Calculated properties

Crystal; Space group; System; Functional; Remark; Result
Si3H8 on NiSi2(111) with Si termination and an Cl precoverage of 8.7 per nm²; -; in-plane cell area 1.15 nm²; rev-vdW-DF2; "this method missed its lab check on clean surfaces; the surface itself rearranges"; "adsorption energy, with more negative values meaning stronger binding -0.37 eV; ΔE_ads relative to the clean surface (positive = weaker adsorption) 0.16 eV"
a single V adatom on bare tetragonal W2N(001), of the β-Mo2N type; -; -; rev-vdW-DF2; "functionals disagree on its spin; the surface is metastable, as it has a lower form"; "minimum adatom–W distance at the TS of the lowest-barrier hop 2.35 Å; h_TS of the easiest hop (zero at the clean surface's outermost atom) 1.56 Å; Bader charge at the transition state of the lowest-barrier hop 0.47 e; magnitude of the adatom's Hirshfeld magnetic moment (spin only) at the easiest hop's transition state 1.58 μB"
a-InGaZnO (In:Ga:Zn = 1:3:6); -; "Zn atom (bonded to 5 O; 3.55 Å from the defect) at interstitial H (charge -1; as a hydroxyl; nearest metals Ga at 2.5 Å, Zn at 2.7 Å, Ga at 2.8 Å, Zn at 2.9 Å and In at 2.9 Å)"; r²SCAN; "not checked against measurements; a learned potential made the glass; metals trap two of the electrons, and in HSE06 such forms are almost never as stable as charge +1; includes a lasting rearrangement of the glass; without the cell's charged background, about 0.2 eV higher per unit of positive charge; with the core hole its sign may differ"; "initial-state zinc 1s core-electron binding energy minus its mean value in the film without defects -0.17 eV; initial-state Zn 1s core-level binding energy shift relative to the same atom in the defect-free structure -0.04 eV"
bond scission in Mo(C6H6)2* to give Mo(C6H6)* and C6H6* on Mo(321) with a pre-existing NH adlayer of density 10.8 nm⁻²; -; in-plane cell area 1.67 nm²; harmonic transition-state theory on RPBE//rev-vdW-DF2; "a lower path may have been missed; may be too fast, as any rise to the separated fragments isn't counted"; base-10 logarithm of the reaction probability per incident gas molecule at 300 °C, if not blocked by the layer -27.4
Ru2Al3; I4/mmm; free-standing 0.87 nm thick (110) film, 4 atomic layers, 300 K, current along [1-1-1]; PBEsol + non-self-consistent spin-orbit coupling on rescaled r2SCAN geometries; not checked against measurements; "ballistic-limit G/W (chemical potential shift Δμ = -0.2 eV) 5.11 G₀/nm; ballistic-limit G/W (chemical potential shift Δμ = -0.1 eV) 4.84 G₀/nm; ballistic-limit G/W (chemical potential shift Δμ = +0.1 eV) 4.74 G₀/nm; ballistic-limit G/W (chemical potential shift Δμ = +0.2 eV) 4.32 G₀/nm"
intralayer interstitial B in free-standing monolayer PtSe2 (1T phase); -; -; dielectric-dependent range-separated hybrid r2SCAN; such values missed their lab check; "(+/0) defect level above the top of the valence band 0.69 eV; (+/0) defect level below the bottom of the conduction band 1.78 eV; (+1/0) transition level referenced to vacuum -5.75 eV; (0/-) defect level above the top of the valence band 1.76 eV; (0/-) defect level below the bottom of the conduction band 0.71 eV; (0/-1) transition level referenced to vacuum -4.68 eV"
slab model of the antipolar orthorhombic Pbca Hf0.5Zr0.5O2 (211) surface (free-standing, 5 cation layers); -; orientation given for a 10.0 Å × 5.2 Å × 5.1 Å cell, alternating hafnium and zirconium planes, biaxial strain ε = +3%, bare surfaces; r2SCAN+rVV10; "not checked against measurements; it may have no barrier to the lower form; only metastable; the k-mesh can miss a band edge"; "surface ionization potential on the side where the vacuum level lies higher 7.03 eV; IP (surface with the lower vacuum level) 6.95 eV; electron affinity of the surface with the higher vacuum level 2.69 eV; electron affinity E_ea of the termination with the lower vacuum energy 2.61 eV; calculated VBM–CBM gap (counting any surface states) 4.34 eV"
1L H-WTe2 on polar 1L Ga2S3 (α-In2Se3 type); -; 1×1 on 1×1 cells, the polar layer strained to fit, the polar layer's dipole towards H-WTe2, which lies on its fourfold side; HSE06 on r2SCAN+rVV10 geometries; not checked against measurements; "E_v(K) vs. top-surface vacuum level -5.007 eV; contribution of layer 1 from the bottom to the valence band maximum 0.00 %; contribution of layer 2 from the bottom to the valence band maximum 100 %; conduction band minimum at K relative to the top vacuum level -3.528 eV; wavefunction weight on layer 1 from the bottom at the conduction band edge E_c 0.00 %; wavefunction weight on layer 2 from the bottom at the conduction band edge E_c 100 %"
surface reaction SiFI2_ads → SiFI_ads + I_ads on CoSi2(110), Co/Si termination; -; -; r2SCAN+rVV10//rev-vdW-DF2; the same calculation in rev-vdW-DF2 missed its lab check; energy barrier for the surface reaction from the adsorbed initial state 0.03 eV
rutile titanium(IV) oxide; P42/mnm; Ag substituting for Ti (Ag(Ti)), charge 0, spin 1/2, about D2h symmetry, nucleus: Ti with 6 O at 1.92 to 2.02 Å, 2.97 Å from the atom with the most spin, mean of 2 alike; PBEsol on HSE06 geometries; "not checked against measurements; this charge is never the stable one"; ⁴⁷Ti quadrupolar coupling constant -21.9 MHz
alpha-quartz silicon(IV) oxide; -; Re substituting for Si (Re(Si)), charge +1, spin 1, about C2 symmetry, nucleus: Re with 4 O at 1.82 to 1.83 Å, part of the defect and with the most spin; DD-PBE0 on HSE06 geometries; "transition-metal guests' couplings missed their lab check; the orbital term is left out, and may be large"; anisotropic ¹⁸⁷Re hyperfine constant b (A∥ = a + 2b) -35.2 MHz
Ta3N5 with an amorphous structure; -; reaction Ta-N + HBr → Ta-Br + H-N of one molecule with one Ta-N bond, once the molecule has reacted with one 1.9 Å bond between the attacked Ta (bonded to 6 N) and the leaving N (bonded to 2 Ta, bond angle 145°), selected for its low transition state; r2SCAN+rVV10; "a learned potential made the glass; other bonds change too; the molecule splits at another bond first; the attacked bond doesn't fully break"; "atoms-in-molecules (AIM) charge on the Ta undergoing attack 2.61 e; Bader charge q(N) of the leaving atom -1.44 e; atoms-in-molecules (AIM) net charge of the molecule's bromine -0.49 e; Bader charge on the transferred H atom 0.44 e"
gaseous BeS; -; name: beryllium monosulfide; binary-encounter-Bethe (BEB) theory on Hartree-Fock orbitals with an ωB97M-V threshold; this method missed its lab check; peak electron-impact TICS 7.32 Å²
amorphous Al2O3 capped with amorphous ZrO2; -; "O vacancy (charge +2; 1.9 Å into the amorphous ZrO2 from the interface; nearest its centre are O at 0.8 Å, Zr at 2.1 Å and Zr at 2.2 Å) in a stack"; PBEsol on HSE06 geometries; "atoms' shifts narrowly missed their lab check; one small model of the interface; includes a wider rearrangement of the stack; atoms move off their sites; the defect has rebonded away from its first site"; "defect-induced O 1s BE shift in the initial-state approximation (one atom, 2.8 Å from the defect center) 0.41 eV; defect-induced O 1s core-level binding energy shift (initial-state approximation, single atom at 3.0 Å from the defect centre, lower-valued of 2 groups there) 0.27 eV; initial-state O 1s core-level shift (CLS) in binding energy due to the defect for a single atom at 3.0 Å from its centre (higher in value of 2 inequivalent sites there) 0.44 eV; defect-induced O 1s BE shift in the initial-state approximation (one atom, 3.1 Å from the defect center) 0.45 eV; defect-induced O 1s BE shift in the initial-state approximation (one atom, 3.2 Å from the defect center) 0.44 eV; defect-induced O 1s BE shift in the initial-state approximation (one atom, 3.3 Å from the defect center) 0.33 eV"
the gas-phase ligand exchange ReF6 + AlH(CH3)2 → ReHF5 + Al(CH3)2F; -; -; PBE0-D3(BJ)//ωB97X-D3(BJ); "not checked against measurements; strong spin-orbit coupling is left out"; enthalpy of TS 2 of 2 at 298 K relative to the separated reactants, doublet surface -127.1 kJ/mol
monoclinic AlCu; C2/m; vacancy-N pair (V(Cu)–N(i)), vacant Cu 2a site, cell choice with β = 125°; r²SCAN; "not checked against measurements; a lower pair with a displaced host atom isn't counted"; "formation energy above that of the most favorable N site, at the Cu-rich extreme where the formation energy of a native defect falls to zero 0.74 eV; formation energy above that of the most favorable N site, at the Al-rich extreme where the formation energy of a native defect falls to zero 0.74 eV; relative formation energy of N (most stable site = 0) at chemical potentials midway between the two limits 0.74 eV"